First-principles data

Tin substituting for tellurium (Sn(Te)) in alpha-TeO2 (space group P41212) was studied in r²SCAN, where its closest tin–oxygen distance, charge state 0 equals 1.96 Å, its displacement of Sn from the lattice site in charge state 0 equals 0.33 Å, its closest tin–oxygen distance, charge state -1 equals 2.02 Å, its displacement of Sn from the lattice site in charge state -1 equals 0.01 Å, its closest tin–oxygen distance, charge state -2 equals 2.14 Å and its displacement of Sn from the lattice site in charge state -2 equals 0.23 Å.
Within DD-RSH-CAM, Sn on Hf's site in monoclinic HfO2 (space group P21/c) (remark: this charge state isn't settled) is found to have a closest tin–oxygen distance, charge state +2 of 2.01 Å, a displacement of Sn from the lattice site in charge state +2 of 0.23 Å, a closest tin–oxygen distance, charge state 0 of 2.02 Å, a displacement of Sn from the lattice site in charge state 0 of 0.05 Å, a closest tin–oxygen distance, charge state -2 of 2.10 Å and a displacement of Sn from the lattice site in charge state -2 of 0.16 Å.
Within DD-RSH-CAM, tin substituting for zinc (Sn(Zn)) in zinc oxide ZnO is found to have a closest tin–oxygen distance, charge state +2 of 1.94 Å, a displacement of Sn from the lattice site in charge state +2 of 0.03 Å, a closest tin–oxygen distance, charge state +1 of 1.99 Å, a displacement of Sn from the lattice site in charge state +1 of 0.00 Å, a closest tin–oxygen distance, charge state 0 of 2.05 Å and a displacement of Sn from the lattice site in charge state 0 of 0.03 Å.
Tin substituting for lead (Sn(Pb)) in orthorhombic lead zirconium oxide PbZrO3 (space group Pbam) (at the 4g position with 4 O nearest neighbors at 2.50 Å on average) was studied in r²SCAN, where its closest tin–oxygen distance, charge state +2 equals 1.98 Å, its displacement of Sn from the lattice site in charge state +2 equals 0.55 Å, its closest tin–oxygen distance, charge state 0 equals 2.20 Å, its displacement of Sn from the lattice site in charge state 0 equals 0.23 Å, its closest tin–oxygen distance, charge state -2 equals 2.20 Å and its displacement of Sn from the lattice site in charge state -2 equals 0.28 Å.
Within HSE06, tin substituting for zirconium (Sn(Zr)) in rhombohedral lead zirconium titanium oxide Pb2ZrTiO6 (space group R3m) (remark: this charge state isn't settled) is found to have a closest tin–oxygen distance, charge state +4 of 1.99 Å, a displacement of Sn from the lattice site in charge state +4 of 0.37 Å, a closest tin–oxygen distance, charge state 0 of 2.02 Å, a displacement of Sn from the lattice site in charge state 0 of 0.12 Å, a closest tin–oxygen distance, charge state -2 of 2.13 Å and a displacement of Sn from the lattice site in charge state -2 of 0.22 Å.
Tin substituting for yttrium (Sn(Y)) in Y3Al5O12 garnet was studied in DD-RSH-CAM, where its closest tin–oxygen distance, charge state +1 equals 2.12 Å, its displacement of Sn from the lattice site in charge state +1 equals 0.01 Å, its closest tin–oxygen distance, charge state -1 equals 2.43 Å and its displacement of Sn from the lattice site in charge state -1 equals 0.01 Å.
Within DD-RSH-CAM, tin substituting for strontium (Sn(Sr)) in cubic SrTiO3 (space group Pm-3m) is found to have a closest tin–oxygen distance, charge state +2 of 2.13 Å, a displacement of Sn from the lattice site in charge state +2 of 0.59 Å, a closest tin–oxygen distance, charge state 0 of 2.23 Å and a displacement of Sn from the lattice site in charge state 0 of 0.48 Å.
Within r²SCAN, tin substituting for zirconium (Sn(Zr)) in t-ZrO2 (remark: this charge state isn't settled) is found to have a closest tin–oxygen distance, charge state +2 of 2.01 Å and a displacement of Sn from the lattice site in charge state +2 of 0.08 Å.
Within DD-RSH-CAM, tin substituting for tantalum (Sn(Ta)) in B-Ta2O5 (space group C2/c) (remark: this charge state isn't settled) is found to have a closest tin–oxygen distance, charge state +1 of 1.92 Å, a displacement of Sn from the lattice site in charge state +1 of 0.24 Å, a closest tin–oxygen distance, charge state 0 of 1.98 Å, a displacement of Sn from the lattice site in charge state 0 of 0.18 Å, a closest tin–oxygen distance, charge state -1 of 1.96 Å and a displacement of Sn from the lattice site in charge state -1 of 0.07 Å.
Within r²SCAN, Sn on Ti's site in rutile TiO2 (space group P42/mnm) (remark: this charge state isn't settled) is found to have a closest tin–oxygen distance, charge state +1 of 2.03 Å and a displacement of Sn from the lattice site in charge state +1 of 0.01 Å.
Within HSE06, tin substituting for gallium (Sn(Ga)) in β-Ga2O3 (at the 4i position with 6 O nearest neighbours at 2.00 Å on average) is found to have a closest tin–oxygen distance, charge state +1 of 2.00 Å and a displacement of Sn from the lattice site in charge state +1 of 0.01 Å.
Tin substituting for silicon (Sn(Si)) in zircon-type HfSiO4 was studied in DD-RSH-CAM (remark: this charge state isn't settled), where its closest tin–oxygen distance, charge state -2 equals 2.03 Å and its displacement of Sn from the lattice site in charge state -2 equals 0.59 Å.
Tin substituting for niobium (Sn(Nb)) in B-Nb2O5 (space group C2/c) was studied in HSE06, where its closest tin–oxygen distance, charge state +1 equals 1.94 Å, its displacement of Sn from the lattice site in charge state +1 equals 0.21 Å, its closest tin–oxygen distance, charge state 0 equals 2.00 Å, its displacement of Sn from the lattice site in charge state 0 equals 0.20 Å, its closest tin–oxygen distance, charge state -1 equals 1.98 Å and its displacement of Sn from the lattice site in charge state -1 equals 0.12 Å.